First-principles data

| crystal | symmetry | system | theory | remark | result |
|---|---|---|---|---|---|
| CuPtCo | Imm2 | - | OFR2 | - | N(E) within ~0.2 eV of E_F 0.976 states/eV per atom; mean Fermi velocity ⟨v_F⟩ 2.957 10⁵ m/s; spin polarization around the Fermi energy -67.31 %; maximum atom-resolved spin moment 1.852 μ_B |
| ZnZr2ScN | P4/mmm | - | SG4 | - | N(E) within ~0.2 eV of E_F 0.452 states/eV per atom; Voigt–Reuss–Hill shear modulus 93.42 GPa; Hill-averaged Young's modulus 229.5 GPa; c11 310.9 GPa; c12 74.10 GPa; c13 60.64 GPa |
| PdCuAsSe | P4/nmm | - | LDA | - | N(E) within ~0.2 eV of E_F 0.430 states/eV per atom |
| ZrVPb | I4/mmm | - | r2SCAN | - | N(E) within ~0.2 eV of E_F 0.623 states/eV per atom |
| Pt4SiP | R-3m | at the lattice parameters of Rh4SiP | r2SCAN | - | N(E) within ~0.2 eV of E_F 0.689 states/eV per atom; ħω_p (directional average) 6.254 eV; ab-plane unscreened plasma frequency 6.291 eV; c-axis Drude plasma frequency 6.179 eV; direction-averaged ρλ 7.743 10⁻¹⁶ Ω m²; in-plane ρ_0 × λ (⊥ c) 7.667 10⁻¹⁶ Ω m² |
| ordered Zr0.5Ti0.5Si2 | C2/m | - | HISS | - | N(E) within ~0.2 eV of E_F 0.343 states/eV per atom |
| Y2LuGaN | P4/mmm | - | OFR2 | - | N(E) within ~0.2 eV of E_F 0.368 states/eV per atom |
| NaCl-type scandium monoselenide | - | +1.5% biaxial strain in (110), no Poisson relaxation | r2SCAN | - | N(E) within ~0.2 eV of E_F 0.633 states/eV per atom; mean Fermi velocity ⟨v_F⟩ 6.375 10⁵ m/s; energy difference ΔE with respect to the unstrained lattice 5.773 meV atom⁻¹; mean in-plane stress σ_∥ (positive = tensile) 2.868 GPa |
| MoVGe4 | C2/m | - | PBEsol | - | N(E) within ~0.2 eV of E_F 0.398 states/eV per atom; Voigt–Reuss–Hill shear modulus 128.6 GPa; Hill-averaged Young's modulus 305.5 GPa; polycrystalline Poisson's ratio ν (Hill average) 0.188; longitudinal wave velocity of the polycrystalline aggregate 6.346 km/s; polycrystalline transverse sound velocity 3.932 km/s |
| ZnPtSr | P-6m2 | - | HSE06 | - | N(E) within ~0.2 eV of E_F 0.348 states/eV per atom |
| AlBaF6 | Fm-3m | - | WC | - | N(E) within ~0.2 eV of E_F 1.837 states/eV per atom |
| SnAl4 | I4/m | - | r2SCAN | - | N(E) within ~0.2 eV of E_F 0.405 states/eV per atom |
| tantalum(IV) carbide | Cmcm | - | HSE06 | - | N(E) within ~0.2 eV of E_F 0.215 states/eV per atom; mean Fermi velocity ⟨v_F⟩ 8.910 10⁵ m/s |
| Ta2ZrNbN4 | Pmm2 | - | r2SCAN+rVV10 | - | N(E) within ~0.2 eV of E_F 0.329 states/eV per atom |
| AlCu | Pm-3m | +2.4% (001) biaxial strain | HISS | - | N(E) within ~0.2 eV of E_F 0.219 states/eV per atom; mean Fermi velocity ⟨v_F⟩ 10.60 10⁵ m/s; mean in-plane stress σ_∥ (positive = tensile) -0.423 GPa |
| WVNb | I4mm | at the lattice parameters of VCrW | WC | - | N(E) within ~0.2 eV of E_F 0.782 states/eV per atom; mean Fermi velocity ⟨v_F⟩ 5.777 10⁵ m/s |
| VMnIrNi | Pmmm | +2% uniaxial strain along [100], other dimensions held | PBEsol | doubtful | N(E) within ~0.2 eV of E_F 0.833 states/eV per atom; mean Fermi velocity ⟨v_F⟩ 3.160 10⁵ m/s; spin polarization around the Fermi energy 4.35 %; maximum atom-resolved spin moment 2.066 μ_B; energy difference ΔE with respect to the unstrained lattice 5.116 meV atom⁻¹; σ (uniaxial, tension positive) 6.523 GPa |
| InPdAgLa | R3m | - | LAK | - | N(E) within ~0.2 eV of E_F 0.747 states/eV per atom; mean Fermi velocity ⟨v_F⟩ 3.891 10⁵ m/s |
| Mg5Ti3 | I4/mmm | - | vdW-DF2 | - | N(E) within ~0.2 eV of E_F 1.397 states/eV per atom |
| Al3WHf2 | R-3m | - | AM05 | - | N(E) within ~0.2 eV of E_F 0.654 states/eV per atom |
| RuInAs | P-62m | at the lattice parameters of MgRuAs | TM | - | N(E) within ~0.2 eV of E_F 0.604 states/eV per atom |
| Al3NiRu2 | P-3m1 | - | optB88-vdW | - | N(E) within ~0.2 eV of E_F 0.240 states/eV per atom |
| Sn3Zn | I4/mmm | - | WC | doubtful | N(E) within ~0.2 eV of E_F 0.468 states/eV per atom; mean Fermi velocity ⟨v_F⟩ 11.69 10⁵ m/s |
| Zn2Sc2Ba | Cmmm | - | LDA | - | N(E) within ~0.2 eV of E_F 1.473 states/eV per atom |
| CdPt2CaSr | Imm2 | - | r2SCAN | - | N(E) within ~0.2 eV of E_F 0.412 states/eV per atom |
| Ti2HfC2 | R-3m | - | PBEsol | - | N(E) within ~0.2 eV of E_F 0.540 states/eV per atom; Voigt–Reuss–Hill shear modulus 71.28 GPa; Hill-averaged Young's modulus 186.0 GPa; c11 396.9 GPa; c12 78.33 GPa; c13 56.01 GPa |
| Pt3Ti5 | P-4m2 | - | r2SCAN+SOC | - | N(E) within ~0.2 eV of E_F 0.702 states/eV per atom |
| ScInO | R-3m | - | HISS | - | N(E) within ~0.2 eV of E_F 0.299 states/eV per atom |
| ordered PbGe0.5Si0.5 | P3m1 | - | r2SCAN+rVV10 | - | N(E) within ~0.2 eV of E_F 0.377 states/eV per atom |
| Y2SbTe | P4/mmm | - | TM | - | N(E) within ~0.2 eV of E_F 0.371 states/eV per atom; mean Fermi velocity ⟨v_F⟩ 7.285 10⁵ m/s; ħω_p (directional average) 4.407 eV; ab-plane unscreened plasma frequency 4.388 eV; c-axis Drude plasma frequency 4.447 eV; direction-averaged ρλ 19.58 10⁻¹⁶ Ω m² |
| Ir2Ru4WTa | C2/m | - | PBEsol | - | N(E) within ~0.2 eV of E_F 0.794 states/eV per atom; Voigt–Reuss–Hill shear modulus 184.7 GPa; Hill-averaged Young's modulus 469.2 GPa; polycrystalline Poisson's ratio ν (Hill average) 0.270; longitudinal wave velocity of the polycrystalline aggregate 5.902 km/s; polycrystalline transverse sound velocity 3.311 km/s |
| AuZrCl6 | P-1 | - | HSE06+D3(BJ) | - | N(E) within ~0.2 eV of E_F 0.516 states/eV per atom |